Within DFT-r2SCAN, InTa(PO4)2 (C2/m) is found to have an electron band mass of 1.60 m₀.
NbO(AsO4) (P4/n) was studied in DFT-r2SCAN, where its electron band mass equals 0.81 m₀.
indium sulfide (In2S3) (R-3) was studied in DFT-r2SCAN, where its electron band mass equals 0.15 m₀.
sodium cadmium aluminum chloride (NaCdAlCl6) (P312) was studied in r2SCAN+rVV10, where its electron band mass equals 0.46 m₀.
Within DFT-r2SCAN, Ac3PaP2N8 (P-3m1) is found to have an electron band mass of 12.00 m₀.
Within r2SCAN+rVV10, C9H7BrN2O4 (P21) is found to have an electron band mass of 26.00 m₀.
Within r2SCAN+U, NiNbO4 (I41md) is found to have an electron band mass of 5.90 m₀.
Within DFT-r2SCAN, SrCaCl2F2 (P4/nmm) is found to have an electron band mass of 0.62 m₀.
zinc manganese oxide (ZnMn3O6) (P21/c) was studied in r2SCAN+U, where its electron band mass equals 3.80 m₀.
Within DFT-r2SCAN, BaCuF4 (Cmc21) is found to have an electron band mass of 7.30 m₀.
SrZnPH (P4/nmm) was studied in DFT-r2SCAN, where its electron band mass equals 0.25 m₀.
Within DFT-r2SCAN, Cs3BiSb2O6 (P-3m1) is found to have an electron band mass of 0.42 m₀.
Within r2SCAN+rVV10, KAgZnS2 (Cmme) is found to have an electron band mass of 0.40 m₀.
Within DFT-r2SCAN, La2SeSF2 (P4mm) is found to have an electron band mass of 0.49 m₀.
Within DFT-r2SCAN, Ba2NH (R-3m) is found to have an electron band mass of 0.92 m₀.
Within DFT-r2SCAN, β-SnF2 (P212121) is found to have an electron band mass of 0.73 m₀.